First-principles data

C5H4N2O5Pb in P21/c, (001) surface, ending in H (out of PbH2O) over H (out of PbH2O), O (out of CO2N), H (out of CHON), CON (out of CHON), C3O, CON (out of CO2N), H, PbHO (out of PbH2O), PbHO (out of PbH2O) and H | r2SCAN+rVV10 | azimuthally averaged tensile surface stress: 0.3 N/m
Rh7Bi4S4 (rhodium bismuth sulfide) in C2/m, (001) surface plane, a half layer of Rh termination above Rh and 2 S | r²SCAN | azimuthally averaged tensile surface stress: 0.1 N/m
(10-14)-oriented SbSiTe3 surface in R-3, Te termination above Te, Sb and Si | r2SCAN+rVV10 | azimuthally averaged tensile surface stress: 0.3 N/m
(11-20)-oriented ordered Sn0.125Ge0.875Te surface in R3m, a half layer of Ge4Te4 termination above SnGe3Te4 | r2SCAN+rVV10 | azimuthally averaged tensile surface stress: 0.2 N/m
(110)-oriented rock-salt LaSe surface in Fm-3m, LaSe termination above LaSe | r2SCAN+rVV10 | azimuthally averaged tensile surface stress: 0.9 N/m
(110)-oriented PtSbSe surface in P2_13, Se termination above Pt2SbSe | r²SCAN | azimuthally averaged tensile surface stress: 2.0 N/m
Tl2Fe3S4 (thallium iron sulfide) in Ibam, (110) surface plane, Fe termination above 2 S, Tl and Fe | r²SCAN | azimuthally averaged tensile surface stress: -0.4 N/m
CeErS3 (cerium erbium sulfide) in P2_1/m, (10-1) surface plane, S (out of CeS) termination above S, Er, Ce (out of CeS) and ErS2 | r²SCAN | azimuthally averaged tensile surface stress: 0.4 N/m
Sr4RuO6 (strontium ruthenium oxide) in R-3c, (11-20) surface plane, 2 Sr termination above 2 O | r²SCAN | azimuthally averaged tensile surface stress: -0.2 N/m
CsAgUTe3 in Cmcm, (010) surface, ending in half a plane of Cs over 2 Te | r2SCAN+rVV10 | azimuthally averaged tensile surface stress: 0.0 N/m
Ti3AlC (titanium aluminum carbide) in Cmcm, (010) surface plane, a half layer of Al termination above 2 Ti | r²SCAN | azimuthally averaged tensile surface stress: 2.7 N/m
(-111)-oriented C7H9Cl4Hg2NO surface in P-1, H termination above H and H | r2SCAN+rVV10 | azimuthally averaged tensile surface stress: 0.1 N/m
HfRhCuSn intermetallic in F-43m, (100) surface plane, a half layer of RhCu termination above HfSn | r²SCAN | azimuthally averaged tensile surface stress: 1.8 N/m
Sc2Cr4Si5 in Ibam, (101) surface, ending in Si over Sc | r²SCAN | azimuthally averaged tensile surface stress: 0.4 N/m
HfTi2O (hafnium titanium oxide) in Cmmm, (110) surface plane, a half layer of O termination above Ti | r²SCAN | azimuthally averaged tensile surface stress: 1.2 N/m
(310)-oriented ordered GeTe0.8Se0.2 surface in I4/mmm, Ge5Te4Se termination above Ge5Te4Se | r2SCAN+rVV10 | azimuthally averaged tensile surface stress: -0.2 N/m
PrHo3S6 (praseodymium holmium sulfide) in P2_1/m, (001) surface plane, S termination above HoS | r²SCAN (remark: 4f levels left out) | azimuthally averaged tensile surface stress: 0.7 N/m
(001)-oriented Sc3Sb2Se surface in Immm, a half layer of ScSe termination above Sc | r²SCAN | azimuthally averaged tensile surface stress: 0.4 N/m
FeRuO4 in P21/c, (10-1) surface, ending in 2 O over FeRu | r²SCAN | azimuthally averaged tensile surface stress: 1.2 N/m
LaMg3Rh in P21/m, (010) surface, ending in half a plane of Mg over LaMgRh | r²SCAN | azimuthally averaged tensile surface stress: 0.8 N/m
CaFe4O6 (calcium iron oxide) in Cmcm, (130) surface plane, a half layer of CaO termination above O | r2SCAN+U | azimuthally averaged tensile surface stress: 2.6 N/m
Nb21S8 in I4/m, (100) surface, ending in Nb over S | r²SCAN | azimuthally averaged tensile surface stress: 1.1 N/m
Ca3Au intermetallic in Pnma, (001) surface plane, Au termination above Ca | r²SCAN | azimuthally averaged tensile surface stress: -0.6 N/m
(111)-oriented KSn(C2O4)F surface in P2_1/c, Sn termination above a half layer of O, O, F and K | r2SCAN+rVV10 | azimuthally averaged tensile surface stress: 0.2 N/m
La2Sc2O5 (lanthanum scandium oxide) in Imma, (011) surface plane, a half layer of Sc termination above O | r²SCAN | azimuthally averaged tensile surface stress: 0.7 N/m
Ca3Ti2O7 (calcium titanium oxide) in Cmc2_1, (110) surface plane, O (out of CaO) termination above Ca (out of CaO) and O | r²SCAN | azimuthally averaged tensile surface stress: 0.4 N/m
YAg2In intermetallic in Fm-3m, (100) surface plane, a half layer of Ag termination above YIn | r²SCAN | azimuthally averaged tensile surface stress: 1.1 N/m
Ta2V3Si (tantalum vanadium silicide) in P6_3/mmc, (10-10) surface plane, a half layer of Si termination above 2 V | r²SCAN | azimuthally averaged tensile surface stress: 2.4 N/m
Sc2Mg2Ag in I4/mmm, (101) surface, ending in half a plane of Ag over Mg | r²SCAN | azimuthally averaged tensile surface stress: 1.2 N/m
Yb2Pb intermetallic in P6_3/mmc, (10-10) surface plane, a half layer of Yb termination above YbPb | r²SCAN | azimuthally averaged tensile surface stress: 0.5 N/m
Ti8Al intermetallic in I4/mmm, (110) surface plane, 3 Ti termination above Ti2Al | r²SCAN | azimuthally averaged tensile surface stress: 1.8 N/m
(001)-oriented γ′-Cu3Al surface, 2 Cu termination above CuAl | r²SCAN | azimuthally averaged tensile surface stress: 1.1 N/m